orthorhombic La₂Rh₂CuGe₃ (Amm2, orthorhombic) by r²SCAN => Cu 3d orbital occupancy per atom 9.7, centroid of the occupied Cu 3d PDOS (EF = 0) -3.40 eV, Ge 4s orbital occupancy per atom 1.3, centroid of the occupied Ge 4s PDOS (EF = 0) -9.03 eV, Ge 4p orbital occupancy per atom 2.9, centroid of the occupied Ge 4p PDOS (EF = 0) -3.07 eV
Rh5Pt3 (P4/mmm) by r²SCAN => Rh 4d orbital occupancy per atom 8.1, centroid of the occupied Rh 4d PDOS (EF = 0) -3.02 eV, Pt 5d orbital occupancy per atom 8.8, centroid of the occupied Pt 5d PDOS (EF = 0) -3.84 eV
orthorhombic Ir₆CuGa₅ (Cmmm, orthorhombic) by r²SCAN => Ga 4p orbital occupancy per atom 2.2, centroid of the occupied Ga 4p PDOS (EF = 0) -5.21 eV
monoclinic Na₅InGe₂ (P2₁/m, monoclinic) by r²SCAN => In 5s orbital occupancy per atom 1.2, barycentre of the filled part of the In 5s band referenced to the valence band edge Ev -5.71 eV, In 5p orbital occupancy per atom 2.2, barycentre of the filled part of the In 5p band referenced to the valence band edge Ev -2.52 eV, Ge 4s orbital occupancy per atom 1.6, barycentre of the filled part of the Ge 4s band referenced to the valence band edge Ev -7.57 eV
LaAg3Sn2 (C2/m) by r²SCAN => Sn 5s orbital occupancy per atom 1.5, centroid of the occupied Sn 5s PDOS (EF = 0) -7.53 eV, Sn 5p orbital occupancy per atom 3.1, centroid of the occupied Sn 5p PDOS (EF = 0) -2.55 eV
orthorhombic UIrSi (Pnma, orthorhombic) by r²SCAN => U 6d orbital occupancy per atom 2.8, centroid of the occupied U 6d PDOS (EF = 0) -3.49 eV, U 5f orbital occupancy per atom 2.9, centroid of the occupied U 5f PDOS (EF = 0) -1.00 eV, Ir 5d orbital occupancy per atom 7.8, centroid of the occupied Ir 5d PDOS (EF = 0) -3.46 eV
ScFeZn4 (F-43m) by r²SCAN => Sc 3d orbital occupancy per atom 2.3, centroid of the occupied Sc 3d PDOS (EF = 0) -1.88 eV, Fe 3d orbital occupancy per atom 6.8, centroid of the occupied Fe 3d PDOS (EF = 0) -2.41 eV, Zn 3d orbital occupancy per atom 10, centroid of the occupied Zn 3d PDOS (EF = 0) -7.80 eV
cubic Mn₆Ni₁₆As₇ (Fm3̄m, cubic) by r²SCAN => Mn 3d orbital occupancy per atom 5.6, centroid of the occupied Mn 3d PDOS (EF = 0) -2.89 eV, Ni 3d orbital occupancy per atom 8.9, centroid of the occupied Ni 3d PDOS (EF = 0) -2.20 eV, As 4s orbital occupancy per atom 1.6, centroid of the occupied As 4s PDOS (EF = 0) -13.06 eV